monoclinic Mo2FeS4 (C2/c) by DFT (r2SCAN) → bulk modulus divided by modulus of rigidity 1.69, longitudinal elastic wave velocity (vl) 5.77 km s⁻¹, transverse acoustic velocity 3.32 km s⁻¹, average elastic wave velocity vm 3.69 km s⁻¹, θD 432 K, minimum lattice thermal conductivity 1.1 W/(m K)
tetragonal Mg3YLa4 (P4/mmm) by DFT (r2SCAN) (remark: metallic, and in good metals electrons carry most of the heat) → bulk modulus divided by modulus of rigidity 1.62, longitudinal elastic wave velocity (vl) 3.66 km s⁻¹, transverse acoustic velocity 2.13 km s⁻¹, average elastic wave velocity vm 2.36 km s⁻¹, θD 220 K, minimum lattice thermal conductivity 0.43 W/(m K)
KTlZnCl6 (P312) by r2SCAN+rVV10 → centroid of the occupied Zn 3d PDOS (E_VBM = 0) -4.59 eV, occupation n_3p per Cl atom 5.5, centroid of the occupied Cl 3p PDOS (E_VBM = 0) -1.14 eV
triclinic C20H26N4O6 (P-1) by r2SCAN+rVV10 → energy separation ΔE to the next valence band 0.01 eV
Ti2Rh5Ga (Pbam) by DFT (r2SCAN) → bare conduction-electron plasma energy Ep 2.90 eV, minimum unscreened plasma energy over polarizations 2.34 eV, lowest plasmon energy 22.20 eV, solar-weighted absorptance of an optically thick sample 41 %, light transmittance τv of a 10 nm layer 10 %, width of the photon-energy range with hyperbolic dispersion 0.00 eV
orthorhombic Mo2YSiC (Cmcm) by DFT (r2SCAN) → reflectivity (450 nm) 47 %, reflectivity (550 nm) 51 %, reflectivity (633 nm) 54 %, reflectivity (650 nm) 54 %
Mg2In6Sn (C2/m) by DFT (r2SCAN) → imaginary dielectric function ε2 (interband only) at 0.5 eV 195, imaginary dielectric function ε2 (interband only) at 0.75 eV 129, imaginary dielectric function ε2 (interband only) at 1 eV 76, imaginary dielectric function ε2 (interband only) at 1.25 eV 50, imaginary dielectric function ε2 (interband only) at 1.5 eV 35, imaginary dielectric function ε2 (interband only) at 2 eV 19
tetragonal Al2Zn2Ca (I4/mmm) by DFT (r2SCAN) → volume-specific absorption cross-section σ_abs/V of a small sphere in H₂O (400–700 nm) 13 μm²/μm³, volume-specific absorption cross-section σ_abs/V of a small sphere in H₂O (700–1350 nm) 7.9 μm²/μm³
monoclinic ZnAu2AgMg (P2_1/m) by DFT (r2SCAN) → ⟨V_Bader⟩(Mg) 5.8 Å3, ⟨V_Bader⟩(Ag) 18.5 Å3, ⟨V_Bader⟩(Au) 23.4 Å3, ⟨V_Bader⟩(Zn) 12.7 Å3
Mg4W2O9 (C2/c) by r2SCAN+U → electron DOS mass mde 4.5 m_e, NC (300 K) 2.4e+20 per cm³, energy offset of the next same-spin conduction band 0.00 eV, separation between the spin-up and spin-down conduction band minima 0.40 eV, mh* 5.2 m_e, DOS effective mass m*_DOS (holes) 5.0 m_e
monoclinic Zn2PtCa2 (C2/m) by DFT (r2SCAN) → bare conduction-electron plasma energy Ep 3.61 eV, minimum unscreened plasma energy over polarizations 3.06 eV, lowest plasmon energy 11.30 eV, Q_LSP (−ε′/ε″) at 633 nm 0.38, solar-weighted absorptance of an optically thick sample 37 %, light transmittance τv of a 10 nm layer 34 %
tetragonal Ag4PdLa5 (P4/mmm) by DFT (r2SCAN) → ωp 4.49 eV, rms band velocity at the Fermi level 4.87 ×10⁵ m/s, ρ0 × λ 12.7 ×10⁻¹⁶ Ω m², smallest principal plasma frequency 4.17 eV, highest plasma frequency ωp in any direction 4.65 eV, ρ × λ (best axis) 11.6 ×10⁻¹⁶ Ω m²